revPBE run on cubic BaPbLaPO6 [F-43m, cubic] (remark: doubtful: the cell and its end members may not have kept one structure) finished: mixing enthalpy with respect to Fm-3m Ba2LaPO6 and Fm-3m Pb2LaPO6 = -2.232 meV per atom